HSE06 with r2SCAN's spin-orbit shift gives 1L-PtSeTe/1L-tungsten sulfoselenide a calculated lower sheet's gap of 1.904 eV and a calculated upper sheet's gap of 1.131 eV.

HSE gives germanium(110)/copper indium sulfide (110) (remark: not checked against measurements) a valence offset (film less substrate) of 1.06 eV and a conduction offset (film less substrate) of 0.58 eV.

r2SCAN+rVV10 predicts that monolayer PdSe2 on TaSe2 has a unrelaxed work of separation of 0.303 J/m², a spacing of 3.096 Å, a work function of the contact of 5.600 eV and a change of vacuum level on adding the sheet of -0.176 eV.

r2SCAN+rVV10 with HSE06 band edges predicts that sodium azide (11-20)/hafnium disulfide (0001) has a valence offset (film less substrate) of 0.78 eV and a conduction offset (film less substrate) of 4.17 eV.

r²SCAN gives a PdZn/AlGaAs2(001) Schottky junction an interface energy of 0.92 J/m².

r2SCAN+rVV10 with HSE06 band edges gives copper indium oxide (01-12)/4H silicon carbide (10-10) a valence offset (film less substrate) of -0.48 eV and a conduction offset (film less substrate) of -1.93 eV.

r²SCAN gives IrSn2 on AlGaAs2(001) an interface energy of 1.89 J/m².

r2SCAN+rVV10 predicts that Ba4Ta2O9(0001) covered by trinickel phosphide (110) has a shortest distance across of 2.99 Å and an interface dipole of 1.43 eV.

r2SCAN+rVV10 gives molybdenum diselenide (0001) covered by silica(101) [P41212] a work of separation of 0.34 J/m², a shortest distance across of 2.60 Å and an interface dipole of 1.95 eV.

a dielectric-dependent hybrid with spin–orbit coupling predicts that KTa0.25Sb0.75O3/LaAl0.25Sc0.75O3 on LaAl0.25Sc0.75O3(001) (remark: this method failed a lab check: barrier for electrons) has an electron barrier from the first layer into the second of 3.965 eV.

r2SCAN+rVV10 with HSE06 band edges predicts that the dicobalt silicide (001)/tellurium(10-10) interface (remark: this method failed a lab check: a barrier's change between two metals on one substrate) has an electron barrier of 0.33 eV and a hole barrier of 0.08 eV.

r2SCAN+rVV10 predicts that tetracalcium trialuminate (100) covered by trinickel phosphide (110) (remark: this method failed a lab check: work of separation) has a work of separation of 0.90 J/m².

r2SCAN+rVV10 gives aluminum(111) on TiAl-ended Ti3AlN(001) a spacing of 2.17 Å.

r2SCAN+rVV10 with HSE06 band edges predicts that rhombohedral gallium oxide (0001)/magnesium silicide (111) has a valence offset (film less substrate) of -4.11 eV and a conduction offset (film less substrate) of -0.02 eV.

r2SCAN+rVV10 with HSE06 band edges predicts that Sb2AsS2(20-1)/cubic germanium telluride (100) has a valence offset (film less substrate) of -0.21 eV and a conduction offset (film less substrate) of 0.11 eV.

r2SCAN+rVV10 predicts that trigonal germanium dioxide (10-10) covered by hexagonal gallium nitride (11-20) has a shortest distance across of 1.82 Å and an interface dipole of -1.51 eV.